Computed values

HSE06+D3(BJ) gives ZrSn4S7Se3 (No. 156) a calculated largest spacing between adjacent energy levels near the Fermi level of 1.269 eV and a calculated occupied-unoccupied gap of 1.269 eV. v2-sregTM predicts that the (110) surface of TiCo2Sn (P4/mmm) (8.7 Å film) (remark: doubtful) has an E_vac − E_F of 4.46 eV. r2SCAN gives an Ag dopant on an Au site in ZrAu (No. 129) (1-in-16 replacement) a density of states within about 0.4 eV of the Fermi energy of 0.509 states/eV per atom. HISS gives a Sn dopant on a Mn site (next to 6 Te and 1 Ti) in Mn2TiCrTe6 (No. 146) (1-in-8 replacement) a density of states within about 0.4 eV of the Fermi energy of 0.304 states/eV per atom, a DOS spin polarization near E_F of 10.74 %, a net spin magnetisation per cell of 6.396 μB and a largest atomic spin magnetic moment of 4.624 μB. GFN1-xTB (tight binding) gives TaMo3S4Se4 (No. 1) a density of states within about 0.4 eV of the Fermi energy of 0.386 states/eV per atom. B1WC predicts that a Mo dopant on a W site in WSi2O6 (No. 15) (1-in-4 replacement) has a calculated largest spacing between adjacent energy levels near the Fermi level of 1.787 eV and a calculated occupied-unoccupied gap of 1.290 eV. BEEF-vdW gives the (100) surface of WPt4Cu3 (I4/mmm) (9.7 Å film) (remark: doubtful: it includes the strain energy of another functional's geometry) an E_surf of 1.97 J/m2. HSE06 predicts that La2ZnO4 (No. 12) has a lattice constant a of 13.95 Å, a b lattice parameter of 3.805 Å, a unit-cell edge length c of 10.07 Å and a β (conventional cell) of 118.6 °. r2SCAN gives Cs2SnHg2Te4 (No. 12) a hole conductivity effective mass (directional harmonic mean) of 0.817 mₑ. PBEsol predicts that a (001) film of LaAu (about 9 Å thick, with Ag for the outermost Au) has an E_vac − E_F of 2.94 eV. PBEsol predicts that Pt2Te3 (No. 167) has a density of states within about 0.4 eV of the Fermi energy of 0.472 states/eV per atom. HSE06 predicts that Ga5AlSb6 (No. 25) has a calculated largest spacing between adjacent energy levels near the Fermi level of 0.987 eV and a calculated occupied-unoccupied gap of 0.987 eV. r2SCAN predicts that a neutral Pd antisite on the vanadium site in VPd5Au2 (No. 139) (32-atom simulation cell, with respect to the elemental phases) (remark: doubtful: a missing or small moment may come from starting with too little spin, or none) has a formation energy E_f of 0.71 eV. mTASK predicts that Rb2HOBr (No. 11) has a calculated energy band gap of 7.61 eV. HSE06 predicts that a neutral S vacancy (site 5 of 6) in Zn7S6Se (Cm) (28-atom cell, from the pure elements) (remark: doubtful: it includes the strain energy of another functional's geometry) has a formation energy E_f of 3.89 eV. PET-OMAD-S (machine-learned potential) gives Ba2Mg2PbGe (No. 74) a formation enthalpy of -0.52 eV/atom. PBEsol predicts that a neutral Fe monovacancy in ScVFe4 (No. 216) (cell size N_atoms = 24) (remark: doubtful) has a density of states within about 0.4 eV of the Fermi energy of 1.115 states/eV per atom, a DOS spin polarization near E_F of -11.74 %, a net spin magnetisation per cell of 15.44 μB and a largest atomic spin magnetic moment of 1.689 μB. HSE06 gives a Mn dopant on a Sb site (6-fold site) in Sb4Te3 (No. 166) (1-in-28 replacement) a net spin magnetisation per cell of 6 μB and a largest atomic spin magnetic moment of 4.633 μB. rev-vdW-DF2 gives a Bi dopant on a Se site in NbW3S7Se (No. 156) (1-in-4 replacement) a lattice constant a of 3.199 Å, a unit-cell edge length c of 25.36 Å, an average bond length at the dopant site (3 nearest neighbors) of 3.045 Å and a per-atom volume change ΔV/V_0 of 0.832 %. vdW-DF2 predicts that a Sb dopant on a Cd site (site 3 of 3) in MgCd6Te7 (No. 8) (1-in-12 replacement) (remark: doubtful: it includes the strain energy of another functional's geometry) has a substitution energy E_sub of 2.00 eV. mBEEF predicts that Li2UN2 (No. 164) (remark: doubtful: it includes the strain energy of another functional's geometry) has a formation enthalpy of -0.96 eV/atom. HSE06 predicts that a nanosheet of Sn2O3 (No. 148) (1 ML) has an ionisation energy of 6.18 eV. MS0 gives a neutral Te vacancy (3-fold site) in RhAgTe4 (P2/m) (24-atom cell, from the pure elements) (remark: doubtful: it includes the strain energy of another functional's geometry) a formation energy E_f of 1.48 eV. SCAN+rVV10 gives ScNbPd14 (No. 123) a density of states within about 0.4 eV of the Fermi energy of 0.946 states/eV per atom.